First-principles data

Task: estimate the revPBE result for the (0001) surface of dhcp La (P63/mmc) (21.2 Å film) (remark: doubtful: it includes the strain energy of another functional's geometry).
Answer: E_surf 0.62 J m⁻²

Q: What does PBE give for a (11-20)-oriented surface of YAlO3 (yttrium monoaluminate) (R-3c, no. 167) (8.0 Å film)?
A: The E_surf is 1.22 J m⁻².

Task: estimate the PET-OMat-S (machine-learned potential) result for a (111)-oriented surface of Fe (elemental iron) (Fm-3m, no. 225) (7.9 Å film).
Answer: E_surf 2.50 J m⁻²
In the lab, Fe (Im-3m) shows a mean surface energy of 2.1 J/m² (generally measured just below the melting point).

Q: What does LDA give for the (001) monoclinic hafnium dioxide surface (10.3 Å film) (remark: doubtful: it includes the strain energy of another functional's geometry)?
A: The E_surf is 1.97 J m⁻².

Task: estimate the SevenNet-0 (machine-learned potential) result for the (010) Ni2GeSi surface (P21/m, no. 11) (6.8 Å film).
Answer: E_surf 1.29 J m⁻²

Task: estimate the PBE result for the (11-20) InGaAsSb surface (R3m, no. 160) (4.4 Å film).
Answer: E_surf 0.36 J m⁻²

Q: What does PBE give for the (11-20) Al2SbP surface (R3m, no. 160) (8.2 Å film) (remark: doubtful: it includes the strain energy of another functional's geometry)?
A: The E_surf is 0.56 J m⁻².

Q: What does MACE-MPA-0 (machine-learned potential) give for a (10-10)-oriented surface of MnBi (manganese bismuthide) (P63/mmc, no. 194) (7.5 Å film)?
A: The E_surf is 0.70 J m⁻².

Q: What does PBEsol give for the (001) CdBiS2Cl surface (Pnma, no. 62) (18.8 Å film)?
A: The E_surf is 0.47 J m⁻².

Task: estimate the PBEsol result for a (10-10)-oriented surface of TaN (tantalum mononitride) (P-62m, no. 189) (16.5 Å film).
Answer: E_surf 2.97 J m⁻²

Q: What does PBEsol give for the (001) surface of PdNi5 (P2/m) (12.2 Å film)?
A: The E_surf is 2.39 J m⁻².

Task: estimate the rSCAN result for the (0001) hcp copper surface (19.1 Å film) (remark: doubtful: it includes the strain energy of another functional's geometry).
Answer: E_surf 1.46 J m⁻²
Measurements on Cu (Fm-3m) find a mean surface energy of 1.67 J/m².

Task: estimate the Stillinger-Weber (force field) result for the (110) zinc blende cadmium(II) sulfide surface (6.3 Å film).
Answer: E_surf 0.92 J m⁻²

Q: What does PBEsol give for the (110) TaVRu2 surface (P4/mmm, no. 123) (10.3 Å film)?
A: The E_surf is 2.90 J m⁻².

Q: What does PBEsol give for the (100) surface of AgCu2Al3 (C2) (6.8 Å film)?
A: The E_surf is 0.73 J m⁻².

Task: estimate the PBE result for the (11-20) surface of TiNbC2 (R-3m) (7.7 Å film) (remark: doubtful: it includes the strain energy of another functional's geometry).
Answer: E_surf 3.32 J m⁻²

Task: estimate the PBE result for the (11-20) surface of NbSiC2 (P63mc) (4.8 Å film).
Answer: E_surf 1.64 J m⁻²

Task: estimate the PBEsol result for the (110) AgCd surface (Pm-3m, no. 221) (11.7 Å film).
Answer: E_surf 0.89 J m⁻²

Q: What does PBE give for the (010) surface of HfSiO4 (Cmmm) (9.8 Å film)?
A: The E_surf is 1.34 J m⁻².

Task: estimate the PBEsol result for a (11-20)-oriented surface of WP (tungsten monophosphide) (P-6m2, no. 187) (6.4 Å film).
Answer: E_surf 2.58 J m⁻²

Task: estimate the PET-MAD-S 1.6 (machine-learned potential) result for a (110)-oriented surface of NbP (niobium monophosphide) (I41md, no. 109) (5.9 Å film).
Answer: E_surf 2.19 J m⁻²

Task: estimate the PBE result for the (010) Li2VO3 surface (Cc, no. 9) (8.5 Å film).
Answer: E_surf 0.83 J m⁻²

Q: What does PBE give for the (100) Co2Cu surface (I4/mmm, no. 139) (5.1 Å film)?
A: The E_surf is 2.03 J m⁻².

Q: What does PET-OMAD-S (machine-learned potential) give for the (001) rock salt lead(II) telluride surface (6.4 Å film)?
A: The E_surf is 0.16 J m⁻².

Q: What does LDA give for a (100)-oriented surface of NaN3 (sodium azide) (C2/m, no. 12) (8.9 Å film) (remark: doubtful: it includes the strain energy of another functional's geometry)?
A: The E_surf is 0.25 J m⁻².

Q: What does MACE-MPA-0 (machine-learned potential) give for the (110) anatase titania surface (4.0 Å film)?
A: The E_surf is 1.31 J m⁻².
In the lab, TiO2 (anatase, I41/amd) shows a mean surface energy of 0.7 J/m².

Q: What does LDA give for the (100) Sn2SSe surface (Pmn21, no. 31) (4.1 Å film)?
A: The E_surf is 0.40 J m⁻².

Q: What does revPBE give for the (100) WMoSi4 surface (C2/m, no. 12) (7.8 Å film) (remark: doubtful: it includes the strain energy of another functional's geometry)?
A: The E_surf is 2.39 J m⁻².

Q: What does PBE give for the (010) Ge2N2O surface (Cmc21, no. 36) (8.8 Å film)?
A: The E_surf is 1.45 J m⁻².

Task: estimate the PBE result for the (001) rutile-type calcium dibromide surface (11.0 Å film).
Answer: E_surf 0.31 J m⁻²

Task: estimate the SevenNet-0 (machine-learned potential) result for the (100) D022 NbPd3 surface (I4/mmm, no. 139) (5.9 Å film).
Answer: E_surf 1.55 J m⁻²

Task: estimate the MACE-MPA-0 (machine-learned potential) result for the (100) surface of WGeSi (Cmmm) (9.3 Å film).
Answer: E_surf 1.47 J m⁻²